Task: estimate the r²SCAN+rVV10 on r²SCAN geometries result for brittle cleavage along a (111) sheet of F solutes occupying Si lattice sites in cobalt disilicide (space group Fm-3m, no. 225) (fluorite-type structure, 2.05 F per nm² (1 per 4 primitive surface cells), charge-neutral cell, cleaved between atomic planes 1.53 Å apart, Si-terminated on both sides) (remark: not checked against measurements).
Answer: relaxed ΔW_sep per F atom (bulk-to-surface E_seg, negative if embrittling) -1.86 eV, relative change in relaxed W_sep vs. the pure crystal -15.8 % and ideal work of separation to form two relaxed surfaces 3.23 J m-2